Computed values

orthorhombic Mo3Co2Cs2O12 (P212121); HSE06; calculated bandgap 3.98 eV
orthorhombic Pt6LaCa5 (Cmmm); r2SCAN; small-sphere absorption in water over the 400–700 nm range 25 μm²/μm³; small-sphere absorption in water over the 700–1350 nm range 4.1 μm²/μm³